- LaMg2(110) grown on AgInS2(101): r2SCAN+rVV10 shortest interatomic distance across the interface 2.48 angstrom, interfacial dipole -1.69 eV
- Ni(001)/MgSiN2(010): r2SCAN+rVV10 with HSE06 band edges electron Schottky barrier 3.10 eV
- P63/mcm Hf5Si3(10-10) on R-3m RbSmO2(10-14): r2SCAN+rVV10 with HSE06 band edges (remark: this method failed a lab check: a barrier's change between two metals on one substrate; 4f levels left out) electron Schottky barrier 0.83 eV, hole Schottky barrier 4.05 eV
- Cr(110)/rutile-type TiO2(101): r2SCAN+rVV10 (remark: this method failed a lab check: a work of adhesion's change between two substrates) interfacial cleavage energy 2.36 J/m², work of adhesion (lesser of the work of separation and twice the metal surface energy) 2.36 J/m², wetting angle θ 104 deg